DFT results

Al3RuSc2 [P63/mmc, hexagonal]; DFT (r2SCAN); volume: 17.2 Å³ per atom
Al2BaSe2Te2 [Cccm, orthorhombic]; r2SCAN+rVV10; density: 4.45 g/cm³; energy above competing phases: 21 meV/atom; cohesive energy: 4.14 eV/atom